r2SCAN+rVV10 gives K7TaAs4 (Pmn21) an effective mass of holes in the a direction of 2.9 m0, a hole effective mass along the b axis of 7.7 m0 and a c-axis hole mass mh,c of 16 m0. r2SCAN gives BaAu2Si2 (Fddd) an enthalpy of formation of -0.5 eV per atom.